Computed values

crystal & space group & theory & remark & result \\
\hline
LaBeSi & P-6m2, No. 187 & PBE & - & largest atomic moment 0.13 μB; magnetisation 0.09 T; size of the spin polarisation at Fermi level 46 %; lead of parallel spins over the best other order 11 meV per magnetic atom \\
Ra$_{2}$GdBiO$_{6}$ & P4/mmm, No. 123 & r2SCAN & the magnetic order is undecided & largest atomic moment 6.72 μB; magnetisation 0.46 T; size of the spin polarisation at Fermi level 59 %; lead of parallel spins over the best other order 0.0 meV per magnetic atom \\
HfTaCo2 & Fm-3m & PBEsol & - & largest atomic moment 0.90 μB; magnetisation 0.00 T; size of the spin polarisation at Fermi level 0.0 %; lead of parallel spins over the best other order -36 meV per magnetic atom \\
Li$_{2}$Mn$_{3}$Te$_{4}$ & P-3m1, No. 164 & r²SCAN+rVV10 & - & largest atomic moment 4.25 μB; magnetisation 0.00 T; lead of parallel spins over the best other order -205 meV per magnetic atom \\
BiMoI$_{4}$Br$_{2}$ & C2, No. 5 & r²SCAN+rVV10 & - & largest atomic moment 2.15 μB; magnetisation 0.00 T; lead of parallel spins over the best other order -11.2 meV per magnetic atom \\
Ba$_{2}$VF$_{6}$ & I4/mmm, No. 139 & r²SCAN+U & - & largest atomic moment 2.22 μB; magnetisation 0.00 T; lead of parallel spins over the best other order -24 meV per magnetic atom \\
Cs3W2Br9 & R3m & r2SCAN & - & largest atomic moment 1.32 μB; magnetisation 0.00 T; lead of parallel spins over the best other order -176 meV per magnetic atom \\
CsCrO2 & Pnma & r2SCAN & - & largest atomic moment 2.34 μB; magnetisation 0.47 T; size of the spin polarisation at Fermi level 100 %; lead of parallel spins over the best other order 9 meV per magnetic atom \\
Ni2CoCl6 & P-31m & PBE & - & largest atomic moment 2.51 μB; magnetisation 0.00 T; lead of parallel spins over the best other order 0.0 meV per magnetic atom \\
LiAg$_{2}$FeF$_{6}$ & Fm-3m, No. 225 & HSE06 & - & largest atomic moment 4.11 μB; magnetisation 0.00 T; lead of parallel spins over the best other order -1 meV per magnetic atom \\
Cs$_{2}$HgNiCl$_{6}$ & Fm-3m, No. 225 & r²SCAN+rVV10 & - & largest atomic moment 1.54 μB; magnetisation 0.00 T; lead of parallel spins over the best other order -61.7 meV per magnetic atom \\
GdPt2Ge2 & P4/nmm & r2SCAN & - & largest atomic moment 7.10 μB; magnetisation 0.00 T; size of the spin polarisation at Fermi level 0.0 %; lead of parallel spins over the best other order -4 meV per magnetic atom \\